DFT-r2SCAN run on Al₁₂As in R3̄m finished: ρ = 3.15 g/cm³, energy relative to competing phases = 153 meV atom⁻¹, E_coh per atom = 3.48 eV/atom, DOS(EF) = 0.37 per eV per atom
DFT-r2SCAN run on MgAl₄As₄ in P3̄m1 finished: formation enthalpy = -0.50 eV/atom
VASP (PBEsol) run on magnesium-doped Cu₂O with a dopant concentration of 10^15 cm⁻³, grown at 1100 °C and anion share 0 finished: acceptor ionization energy = 0.145 eV
VASP (PBEsol with hybrid band edges) run on CuI, doped with 10^15 cm⁻³ Li, grown at 290 °C with anion share 1 finished: log10 of the hole concentration in cm⁻³ = 19.31, acceptor ionization energy = 0.150 eV, log10 of the compensating charge concentration in cm⁻³ = 17.29, log10 dopant solubility [cm^-3] = 21.35, dopant supersaturation = -0.709 eV
DFT-r2SCAN run on AcIr3B2 in Cmcm finished: volume per atom = 16.1 Å³/atom
DFT-PBE run on TlCu₂Se₂ in I4/mmm finished: ρ = 7.43 g/cm³, energy relative to competing phases = -36 meV atom⁻¹, E_coh per atom = 3.11 eV/atom, DOS(EF) = 0.46 per eV per atom
Our DFT code (PBE-D4) run on Cd ZIF with Cl at position 2 and H at 4 and 5 finished: K (uniform strain) = 4.76 GPa, relative static permittivity εr(0) = 2.08, largest included sphere diameter = 12.4 Å
r²SCAN+rVV10 run on (111) full-Heusler YPd₂Bi surface finished: electron work function = 4.56 eV